DFT results

Q: What does PBE give for a neutral O interstitial (O(i)) in trigonal CdZnTe2 (space group P3m1, no. 156) (36-site supercell, all Δμ = 0 relative to the elemental phases)?
A: The formation energy is -0.54 eV.

Task: estimate the EAM (force field) result for the (100) surface plane of orthorhombic CoCuAl2 (space group Pmn2_1, no. 31) (4.1 Å thick film).
Answer: surface energy 1.31 J/m2

Q: What does LDA give for the (0001) surface of Ti3Se4 (space group P63/m) (7.1 Å film)?
A: The work function is 4.79 eV.

Q: What does PET-MAD-S 1.6 (machine-learned potential) give for monoclinic Ca2Mg4As3N (space group Cm, no. 8)?
A: The shear modulus (Hill average) is 34.33 GPa, the Young's modulus (Hill average) is 83.94 GPa, the highest zone-centre vibration of the computed cell is 428.7 cm⁻¹, the energy of mixing from CaMg2N2 and CaMg2As2 in the P-3m1 structure is 110.8 meV/atom, the Poisson's ratio (Hill average) is 0.223 and the longitudinal speed of sound in a polycrystal is 5.408 km/s.

Experiment gives TiO2 (phase not stated) an electron affinity of 4.1 eV (from conduction band minimum versus vacuum).
Q: What does PBE give for the (010) surface plane of brookite titanium dioxide (space group Pbca, no. 61) (4.6 Å thick film)?
A: The electron affinity is 4.77 eV.

Q: What does PBEsol give for a (11-20) slab of MgZnSe2 (slab thickness ca. 8 Å, Miller indices {110} referred to the underlying cubic lattice)?
A: The calculated smallest direct gap is 2.263 eV.

Q: What does MACE-MPA-0 (machine-learned potential) give for a neutral Ni-on-Si antisite defect (Ni(Si)) in tetragonal PtNiSi (space group I-4m2, no. 119) (24-site supercell, all Δμ = 0 relative to the elemental phases)?
A: The formation energy is 2.48 eV.

Q: What does rSCAN give for the (001) surface of InGaBi2 (space group P42/nmc) (9.9 Å film) (remark: doubtful)?
A: The density of states within about 0.2 eV of the Fermi level is 0.323 states/eV per atom.

Task: estimate the PBEsol result for rhombohedral YGaAl2O6 (space group R32, no. 155) (remark: doubtful).
Answer: hole mass (harmonic mean over directions) 0.801 m_e

Q: What does PW91 give for C on the N site (C(N)) (site 1 of 8) in monoclinic Sn3Ge3N8 (space group Pm, no. 6) (12.5% C doping)?
A: The calculated gap between filled and empty levels is 0.000 eV.

Q: What does rev-vdW-DF2 give for trigonal Sc2Ge2Se3S2 (space group P-3m1, no. 164)?
A: The energy of mixing from Sc2Ge2Se5 and Sc2Ge2S5 in the P-3m1 structure is 14.99 meV/atom.

Task: estimate the PBE result for Si on the N site (Si(N)) (site 1 of 6) in trigonal GaAlN2 (space group P3m1, no. 156) (16.7% Si doping).
Answer: lattice constant a 3.186 Å, lattice constant c 16.95 Å, mean distance from the doped site to its 4 nearest neighbours 2.459 Å and change in volume per atom 10.93 %

Task: estimate the PET-OMat-S (machine-learned potential) result for triclinic In12P6As3Bi2Sb (space group P1, no. 1).
Answer: bulk modulus 45 GPa

Task: estimate the WC result for a two-dimensional crystal of bismuth telluride.
Answer: ionization potential 5.44 eV

Task: estimate the PBE result for the (11-20) surface plane of 2H-gallium antimonide (12.8 Å thick film) (remark: doubtful: it includes the strain energy of another functional's geometry).
Answer: surface energy 0.38 J/m2

Q: What does LDA give for the (11-20) surface of Al2PSb (space group R3m) (4.1 Å film)?
A: The calculated band gap is 1.85 eV.